Calculated properties

At the PBEsol level, ordered Ge1.5Si1.5N4 in Pm, monoclinic shows a theoretical largest energy gap near the Fermi level of 3.269 eV and a theoretical electronic gap between occupied and empty levels of 3.269 eV.

At the PBEsol level, a free-standing 2D crystal of P shows an electron affinity (EA) of 4.31 eV.

According to r2SCAN+rVV10, the (101) surface of Ni2TlSe2 in I4/mmm (11.0 Å film) (remark: doubtful: it includes the strain energy of another functional's geometry) has a surface energy γ of 0.59 J/m2.

At the HSEsol level, the point defect V_Mg^× in ordered Mg0.5Hg0.5S in R3m, rhombohedral (28 atoms per supercell) shows a theoretical largest energy gap near the Fermi level of 1.302 eV, a theoretical electronic gap between occupied and empty levels of 0.292 eV, a total spin magnetic moment of the cell of 2 Bohr magnetons and a largest atomic spin magnetic moment of 0.164 Bohr magnetons.

At the PBE level, L12 AuPd3 (remark: doubtful: it includes the strain energy of another functional's geometry) shows a formation energy of -0.03 eV/atom.

At the r2SCAN level, the point defect V_Sb^× (site 1 of 3) in a sheet of Sb3GaSe4Te2 (supercell size: 20 atoms, reference: pure elements) shows a formation energy of 1.91 eV.

According to PBEsol, the point defect V_Co^× in CoNiSi4 in P4/mmm, tetragonal (24 atoms per supercell) has an average outward breathing displacement of the defect's nearest neighbours of -0.019 Å and a largest displacement magnitude among host-lattice atoms of 0.220 Å.

According to r2SCAN, Fe6As2P in P-6, hexagonal has a magnetic moment per atom of 1.28 μB per atom.

At the PBE level, MoSi2 in Fmmm (under +0.75% of biaxial strain in the (110) plane) shows a DOS near EF (about ±0.4 eV) of 0.134 states/eV per atom.

At the PBE level, the (0001) surface of InGaO3 in R-3 (19.1 Å film) shows an electron affinity (EA) of 4.63 eV.

At the PET-OMat-S (machine-learned potential) level, TiSe in Pnma, orthorhombic shows a formation energy of -1.11 eV/atom. In experiments on TiSe (phase not stated), the formation enthalpy is -222 kJ/mol (298.15 K, provisional value, uncertainty 42 kJ/mol, phase homogeneity range uncertain, calorimetry).

According to r2SCAN, a thin (100)-oriented layer of Cu2Sb (film thickness ~8 Å) has a DOS near EF (about ±0.2 eV) of 0.365 states/eV per atom.

According to HSEsol, the point defect Cu_Zn in ordered Mg0.5Zn0.5O in Pmc2_1, orthorhombic (1 of 8 replaced) (remark: doubtful) has a theoretical largest energy gap near the Fermi level of 2.996 eV. Experimentally, Mg0.5Zn0.5O (alloy) has a band gap of 4.5 eV (film).

According to r2SCAN, LiRuIn2 in Fm-3m, cubic has a DOS near EF (about ±0.2 eV) of 0.472 states/eV per atom and a Fermi-surface average of vF of 6.762 10⁵ m/s.

According to PBEsol, the point defect V_Sb^× (next to 2 Al and 2 Ga) in ordered Ga0.5Al0.5P0.25Sb0.75 in P-4m2, tetragonal (supercell size: 32 atoms, reference: pure elements) has a formation energy of 3.02 eV.

At the PBE level, ordered CdSi0.5Ge0.5As2 in I-4, tetragonal shows a V/N of 25.8 Å^3/atom.

According to PET-OMat-S (machine-learned potential), Fe3Ni2 in C2/m, monoclinic has a formation energy of 0.01 eV/atom.

According to optB88-vdW, a thin (0001)-oriented layer of Fe (t ≈ 10 Å, outermost Fe atoms replaced with Ru) has a work function φ of 5.47 eV.

According to PET-OMat-S (machine-learned potential), L12 Ni3Pd in Pm-3m has a V/N of 12.0 Å^3/atom.

According to r2SCAN, the (010) face of NiCuAl2 in Cm, monoclinic (t_film = 4.4 Å) (remark: doubtful: it includes the strain energy of another functional's geometry) has a surface energy γ of 1.94 J/m2.

According to LDA, the (110) face of face-centered cubic Ac (t_film = 11.7 Å) has a work function φ of 2.95 eV.

At the r2SCAN level, the (110) face of tetragonal LaC2 (t_film = 11.2 Å) (remark: doubtful: it includes the strain energy of another functional's geometry) shows a surface energy γ of 0.66 J/m2.

According to MACE-MPA-0 (machine-learned potential), MgZn4S3O2 in Imm2, orthorhombic has a bulk modulus of 78 GPa.

According to PBE, the point defect Al_Si in TiMoSi in Ima2, orthorhombic (1 of 8 replaced) has a DOS near EF (about ±0.4 eV) of 0.789 states/eV per atom.